According to rSCAN, tetragonal ScInN₂ in P4̄m2 has a V/N of 15.0 Å3/atom.
According to PET-MAD-S 1.6+D3(BJ) (machine-learned potential), trigonal Cr₂S₃Se in P3m1 (4 GPa) has a V/N of 15.5 Å3/atom.
At the r²SCAN level, monoclinic AgAlSiTe₂Se₂ in C2 shows a theoretical bandgap energy of 2.01 eV.
At the PET-OMat-S (machine-learned potential) level, rhombohedral Ti₂Ru₃Ni in R3̄m shows a bulk modulus B0 of 205 GPa.
At the r²SCAN level, ScAl3N4 in Pm shows a mass per unit volume of 3.333 g cm⁻³, a mean distance to the closest neighbouring atom of 1.902 angstrom, an a-axis lattice constant of 5.044 angstrom, a b of 3.202 angstrom, a lattice parameter c of 5.611 angstrom and an interaxial angle β in the conventional cell of 90.34 degrees.
At the GFN1-xTB (tight binding) level, Ga3AlBAs5 in R3m shows a bulk modulus B0 of 71 GPa.
At the LAK level, tetragonal BaRh₂GaAs in I4mm (-0.5% (100) biaxial strain) shows a mean density of states in a window of roughly ±0.2 eV centred on EF of 0.257 states/eV per atom.
At the r²SCAN level, SnGe6Si in I-4 (+3% biaxial strain in the (001) plane) shows an a-axis lattice constant of 5.927 angstrom, a lattice parameter c of 11.24 angstrom, a mass per unit volume of 4.899 g cm⁻³, a mean distance to the closest neighbouring atom of 2.492 angstrom, a smallest first-neighbour distance of germanium of 2.459 angstrom and a maximum distance from Ge to its first-shell neighbors of 2.643 angstrom.
According to LDA, rhombohedral Ta₂Fe₃Ni in R3̄m has a magnetic moment of 0.49 μ_B/atom.
According to PBEsol, SrCaPbSnO6 in Pc has a me* of 0.50 m₀.
According to PBEsol, tetragonal SrAuCuSi₂ in I4̄m2 (-0.8% [001] uniaxial strain) has a lowest optical phonon frequency at Γ (imaginary shown as negative) of 70.64 1/cm.
At the r²SCAN level, trigonal SnGe in P3m1 (3 GPa) shows an a-axis lattice constant of 4.259 angstrom, a lattice parameter c of 10.54 angstrom, a mass per unit volume of 5.756 g cm⁻³, a mean distance to the closest neighbouring atom of 2.587 angstrom, a smallest first-neighbour distance of tin of 2.596 angstrom and a maximum distance from Sn to its first-shell neighbors of 2.712 angstrom.